DFT results

CoSc2Se4 (Fd-3m, cubic) by r2SCAN+rVV10 => average volume per atom 23.2 Å³/atom
Ca2CoPd2Si (C2/m, monoclinic) by GGA-PBEsol => average volume per atom 16.7 Å³/atom
Ba2NiRuTe6 (C2, monoclinic) by r2SCAN meta-GGA => average volume per atom 31.7 Å³/atom
ScGa2N3 (R3m), no spin by r2SCAN meta-GGA => average volume per atom 11.6 Å³/atom